First-principles data

Task: estimate the r²SCAN result for Hf3CN2 (space group Immm).
Answer: density of states within about 0.2 eV of the Fermi level 0.244 states/eV per atom

Task: estimate the PBE result for the (100) surface of TiNb (space group Cmmm) (9.8 Å film).
Answer: density of states within about 0.2 eV of the Fermi level 1.492 states/eV per atom

Task: estimate the PBEsol result for the (001) facet of ordered W0.5Mo0.5 (space group Imma) (17.8 Å thick film).
Answer: density of states within about 0.2 eV of the Fermi level 0.632 states/eV per atom

Task: estimate the r²SCAN result for the (010) facet of NiAuSn8 intermetallic (space group C222) (17.1 Å thick film).
Answer: density of states within about 0.2 eV of the Fermi level 0.402 states/eV per atom

Q: What does SCAN give for TaP (tantalum phosphide) (space group P-6m2)?
A: The density of states within about 0.2 eV of the Fermi level is 0.139 states/eV per atom.

Q: What does optB88-vdW give for the (010) facet of TiW intermetallic (space group Cmmm) (13.7 Å thick film)?
A: The density of states within about 0.2 eV of the Fermi level is 1.486 states/eV per atom.

Task: estimate the PBE result for the (001) facet of Ta3Ge2Si4 (space group C222) (6.7 Å thick film) (remark: doubtful).
Answer: density of states within about 0.2 eV of the Fermi level 0.820 states/eV per atom

Task: estimate the PBEsol result for ZrVC2 (zirconium vanadium carbide) (space group P4/mmm).
Answer: density of states within about 0.2 eV of the Fermi level 0.470 states/eV per atom and mean Fermi velocity 4.070 10⁵ m/s